First-principles data

Formula & Symmetry & Case & Method & E$_{g}$ (paramagnetic, DMFT optics) [eV] & R(633 nm) from DMFT [%] & Optical absorption coefficient α at λ = 633 nm (DMFT) [per μm] & DMFT absorption onset (α = 5 μm⁻¹) in the insulating state [eV] & DMFT-calculated solar absorptivity at a film thickness of 200 nm [%] \\
\hline
FePO$_{4}$ & #74 & double counting: following, bands: pbesol, kelvin: 600, wavelength: 633 & PBEsol+DMFT at 600 K with no U on the anions & 3.8 & 7 & 0.0 & 4.6 & 0.0 \\